Simulation summary

formula  system  method  remark  result
H-covered 4H-SiC(000-1)  reaction H(g) + H* → H2(g) (abstraction by a radical) at a surface C atom, 0.98 nm² cell  ωB97M-V//r2SCAN+rVV10  not checked against measurements  adsorption energy before reaction, E(adsorbed) − E(separated) 0.09 eV; E_rxn (separated products vs. separated reactants) -0.04 eV; E_rxn with the gaseous product still adsorbed, relative to the separated reactants -0.12 eV; desorption energy E_des (gaseous product) 0.08 eV
clean surface of amorphous HfO2  ligand transfer O* + NbCl5 → O-NbCl4* + Cl*, which hands Cl to a top Hf atom (originally bonded to 5 O), 1.19 nm² slab cell  r2SCAN+rVV10  not checked against measurements; one patch of a glass that a learned potential made  E_ads of the reactant prior to reaction (more negative = stronger binding) -3.34 eV; reaction energy referenced to the separated reactants -3.33 eV
methyl-capped low-cristobalite SiO2(101) with 2.4 trimethylsiloxyl groups and 2.4 OH per nm²  etch step (*O)Si(CH3)3 + HCl(g) → *OH + SiCl(CH3)3(g) (HCl breaking the last Si-O back bond), 1.63 nm² slab cell  HSE06-D3(BJ)//r2SCAN+rVV10  not checked against measurements  E_ads of the reactant prior to reaction (more negative = stronger binding) -0.49 eV; reaction energy at infinite separation of both reactants and products 0.02 eV; energy change from the separated reactants to the products as adsorbed, desorption not included -0.50 eV; desorption energy of the product molecule 0.53 eV
otherwise saturated Cl/Si(001)-(2×1) surface  reaction SbH3(g) → SbH2* + H* (dissociative adsorption) at the two atoms of one dimer (bare Si and bare Si), A_cell = 2.36 nm²  rev-vdW-DF2//r2SCAN+rVV10  not checked against measurements  E(pre-reaction complex) − E(surface) − E(gas-phase reactant) -1.06 eV; reaction energy ΔE_r with respect to the isolated reactants -2.62 eV
AlOF (amorphous)  ligand transfer F* + Hacac → acac* + HF, which hands acac to a top Al atom (originally bonded to 4 F and 2 O), 1.39 nm² slab cell  HSE06-D3(BJ)//r2SCAN+rVV10  not checked against measurements; one site of one small amorphous model; the starting site has a lower form  E_ads of the reactant prior to reaction (more negative = stronger binding) -1.33 eV; reaction energy with the surface in its lowest-energy configuration found, separated reactants to separated products -0.79 eV
β-Si3N4(0001) with 6.0 NH2 and 6.0 NH per nm²  reaction N-MoCl4* + NH3 → N-MoCl3(NH2)* + HCl (co-reactant's ligand exchange; following N-H* + MoCl5 → N-MoCl4* + HCl; the grafted Mo is bonded to one N of the surface; one surface proton has also moved), 1.50 nm² cell  r2SCAN+rVV10  not checked against measurements  adsorption energy before reaction, E(adsorbed) − E(separated) -0.91 eV
Si0.5Ge0.5(100)-(2×1) surface, each dimer atom capped by one Cl  etch step (*Ge)(*GeCl)(*Si)SiCl + Cl2(g) → (*Ge)(*Si)SiCl2 + *GeCl2 (Cl2 breaking the Si-Ge dimer bond), 1.22 nm² slab cell  RPBE//r2SCAN+rVV10  not checked against measurements; one random arrangement of the alloy  E_ads of the reactant prior to reaction (more negative = stronger binding) 0.13 eV; reaction energy referenced to the separated reactants -0.17 eV; energy of reaction at the most stable site found, referenced to the separated reactants -0.35 eV
otherwise H-saturated Ge(001)(2×1)  reaction PH2C(CH3)3(g) → PHC(CH3)3* + H* (dissociative adsorption) at the two atoms of one dimer (bare Ge and bare Ge), in-plane supercell area 2.56 nm²  r2SCAN+rVV10  not checked against measurements  adsorption energy before reaction, E(adsorbed) − E(separated) -1.51 eV; energy of reaction, from isolated reactants to product -1.92 eV
otherwise clean GaN(11-20)  reaction H2(g) + CH3* → H* + CH4(g) (exchange with a surface group; the molecule's H atom bonds to the surface group's C atom, and the rest of the molecule stays on the surface) at a surface Ga atom, a neighbouring N bears H, 1.14 nm² cell  rev-vdW-DF2//r2SCAN+rVV10  not checked against measurements; a state may be no true minimum  adsorption energy before reaction, E(adsorbed) − E(separated) -0.07 eV
bare (110) face of InP  reaction AsH3(g) → AsH2* + H* (dissociative adsorption; AsH2 goes to the In atom and H to the P atom) at two bonded surface atoms (bare In and bare P), A_cell = 1.47 nm²  r2SCAN+rVV10  not checked against measurements  E(pre-reaction complex) − E(surface) − E(gas-phase reactant) -0.64 eV; reaction energy ΔE_r with respect to the isolated reactants -1.02 eV